Simulation summary

Within DFT (r2SCAN), the (Ga_Al–V_Al) defect complex in wurtzite aluminum nitride (net spin 3 μB at charge 0 and 2 μB at charge -1) (remark: such energies were too low in their lab check) is found to have a vertical emission energy for radiative electron capture at charge state 0 of 2.93 eV, a vertical photoionization energy for electron emission from charge state -1 of 3.92 eV, a vertical transition energy for radiative hole capture, initial charge state -1 of 0.99 eV and a vertical photoionization energy for hole emission from charge state 0 of 1.98 eV. An In atom (bonded to 4 O and 1 H; to 5 O without the defect; 1.77 Å from the defect) at an O vacancy with one H 2.7 Å away (charge -1; as H on metal; the missing O was bonded to 1 In and 2 Zn; the metals nearest to the vacant site are Zn at 1.2 Å, Zn at 1.8 Å, In at 2.3 Å, Ga at 2.9 Å and Ga at 2.9 Å) in amorphous InGaZnO₄ was studied in DFT (r2SCAN) (remark: not checked against measurements; a learned potential made the glass; metals trap two of the electrons, and in HSE06 such forms are almost never as stable as charge +1; without the cell's charged background, about 0.2 eV higher per unit of positive charge; with the core hole its sign may differ), where its initial-state ΔBE(In 1s) vs. the In mean in the defect-free film equals 0.06 eV and its initial-state In 1s core-level shift (CLS) from the same atom's binding energy in the pristine structure equals -0.06 eV. Within LC-ωPBE, As_2O≡Ga• near Al₂O₃ on cation-terminated In₀.₅Ga₀.₅As(001) (0.5 Å into the In0.5Ga0.5As from interface 1, the upper cation-terminated (001) face of In0.5Ga0.5As against Al2O3, total charge 0, reaction: among the atoms of Ga• + HCl, a step that breaks As-In, In-O, O-Al and Cl-H and forms In-O, In-Cl, Ga-H and Al-O) (remark: one path at one site in one model; not checked against measurements) is found to have a final-state energy, E_FS, with the bare neutral dangling bond and HCl in the gas phase as the energy zero of -0.83 eV. a 4-atom Zn cluster on θ-TaN(0001), with a full layer of NH in the places of the next N (lowest form found, unreacted with the surface) was studied in r2SCAN+rVV10 (remark: this method missed its lab check; includes a change of depth between the clusters; a larger cell may hold a lower, longer shape; the program warned about an electronic state; the slab's magnetism may be an artefact; an idealized termination), where its energy to remove one atom from the cluster as an isolated adatom equals 1.07 eV and its ΔE of fission into supported clusters of size 2 and 2 equals 1.41 eV. The removal of one surface atom as NH3(g) on GaN (10-10) slab, F-capped at every top Ga and H-capped at every top N, with 2.0 HF/nm² adsorbed (0.99 nm² cell) was studied in HSE06//r2SCAN+rVV10 (remark: not checked against measurements; an upper bound), where its energy of removal at the most favourable site found, using surface ligands where any are needed equals 2.55 eV. Within LAK on r2SCAN geometries, a Ga atom (bonded to 5 O; 2.77 Å from the defect) at an O vacancy holding two H (charge +2; as one H on metal and a hydroxyl; the missing O was bonded to 3 Ga; nearest metals Ga at 1.8 Å, Ga at 1.8 Å, Ga at 2.5 Å, Ga at 3.3 Å and Ga at 3.4 Å) in amorphous Ga-Zn oxide (Ga:Zn = 5:1) (remark: such values missed their lab check; a learned potential made the glass) is found to have a ⁷¹Ga quadrupole coupling constant (C_Q) of 22.6 MHz. Within DFT (r2SCAN), an unsaturated Ge bond with Ge_2Si back-bonds near the SiO₂/Si₀.₂₅Ge₀.₇₅(001) interface, Si₀.₂₅Ge₀.₇₅ being strain-free (0.5 Å into the Si0.25Ge0.75 from interface 2, total charge 0, reaction: Ge-H + HF → Ge-F + H2) (remark: one path at one site in one model; the products have a lower arrangement; not checked against measurements) is found to have a reverse energy barrier of 1.05 eV and a reaction energy of 0.54 eV. An O atom (bonded to 2 In and 1 Ga; 2.94 Å from the defect) at an O vacancy holding two H (charge 0; as two H on metals; the missing O was bonded to 1 In and 2 Ga; nearest metals Ga at 2.0 Å, Ga at 2.2 Å, In at 2.3 Å, Ga at 2.8 Å and Ga at 3.5 Å) in amorphous indium gallium oxide with an atomic In:Ga ratio of 1:2 was studied in DFT (r2SCAN) (remark: such values missed their lab check; a learned potential made the glass), where its ¹⁷O quadrupole coupling C_Q (eQV_zz/h) equals 4.23 MHz and its quadrupolar asymmetry parameter η_Q equals 0.87. the aqueous half-reaction [NiCl(H2O)5]²⁺ + e⁻ ⇌ [NiCl(H2O)5]⁺ was studied in ωB97M-V/SMD//B3LYP-D4 with 12 explicit outer waters (remark: the method's mean absolute error on like measurements is 0.19 V), where its standard reduction potential vs. SHE equals 2.71 V. A surface In atom (bonded to H and 3 P; 0.1 Å below the adsorbate-free surface's top heavy atom) beside the adsorbed product of the step H2 → H* + H* (H2 dissociates at a bond to H) on pristine InP(110) (coverage 0.68 per nm²) was studied in r2SCAN on r2SCAN+rVV10 geometries (remark: the product may have lower forms), where its ground-state Bader charge of In equals 0.95 e and its final-state partial charge on In from Bader analysis, including the charge of the core hole equals 1.15 e. The (In_Si–Te_Si) defect complex in diamond cubic silicon (charge 0, spin 1/2, about C3v symmetry, nucleus: Si with 3 Si at 2.33 to 2.34 Å and 1 Te at 2.61 Å, with the most spin, mean of 3 alike) was studied in DD-PBE0 on HSE06 geometries (remark: the cell is far too small for this state), where its net unpaired spin inside the atomic Voronoi polyhedron equals 0.078 electrons. Within ωB97M-V/SMD//B3LYP-D4 with no outer waters, the aqueous conversion of [Ba(C2H4O7P2)(H2O)4]²⁻ (distorted capped trigonal prismatic, singlet, ligand bound by 3 phosphoryl O, protonated at alcohol O) to [Ba(C2H5O7P2)(OH)(H2O)5]²⁻ (dodecahedral, singlet, ligand bound by 2 phosphoryl O, protonated at alcohol O and phosphoryl O) (balanced by liquid water; ligand, in any protonation state: 1-hydroxyethane-1,1-diphosphonate) (remark: not checked against measurements) is found to have a standard Gibbs free energy change at 25 °C of 26.0 kJ/mol. the aqueous equilibrium [MoO(OH)3(H2O)] + C3H4O4 ⇌ [MoO(C3H2O4)(OH)(H2O)2] + H2O (ligand, in any protonation state: malonate) was studied in r2SCAN-D4/SMD//B3LYP-D4 with no outer waters (remark: not checked against measurements, and ωB97M-V/SMD's mean absolute error on binding constants is 9.3 log units), where its logarithm of the equilibrium constant (log_10 K) at 25 °C equals 4.4. Within rev-vdW-DF2, an ordered monolayer of the phosphonic acid C12H27O3P (R-PO(OH)2 → RPO3H* + ½ H2, R = dodecyl) on clean Ti(0001) (3.37 molecules per nm², 1 per cell) (remark: r2SCAN+rVV10's magnetism here may be an artefact; without spin, though the layer may be magnetic) is found to have a total number of gauche linkages in the tails of 0 per cell, an average number of bonds anchoring the adsorbate to the surface of 4 per molecule and an average distance from the adsorbate's O to the surface Ti atoms it is bonded to of 2.20 Å. the reaction H2* + Cl* → HCl* + H* on Ir(111) precovered with 7.8 Cl per nm² (1.03 nm² cell) was studied in harmonic transition-state theory on rev-vdW-DF2 (remark: this method missed its lab check on clean surfaces' barriers; the layer rearranges into a higher form than its reference, and a lower one may exist; the search may have missed a lower arrangement of the layer), where its log10 of the site-normalized forward rate constant in s⁻¹ at unit coverages, 200 °C equals 9.4, its log10 of the site-normalized forward rate constant in s⁻¹ at unit coverages, 300 °C equals 10.0, its log10 of the site-normalized forward rate constant in s⁻¹ at unit coverages, 400 °C equals 10.4 and its common logarithm of the rate constant of the back reaction in s⁻¹ per site, at 300 °C and unit coverages equals 7.5. An ordered monolayer of the carboxylic acid C11H5F17O2 (R-COOH → RCOO* + ½ H2, R = 1H,1H,2H,2H-perfluorodecyl) on clean Pd(111) (2.54 molecules per nm², 1 per cell) was studied in rev-vdW-DF2 (remark: r2SCAN+rVV10's magnetism here may be an artefact; without spin, though the layer may be magnetic), where its total number of gauche linkages in the tails equals 1 per cell, its average number of bonds anchoring the adsorbate to the surface equals 2 per molecule and its average distance from the adsorbate's O to the surface Pd atoms it is bonded to equals 2.10 Å.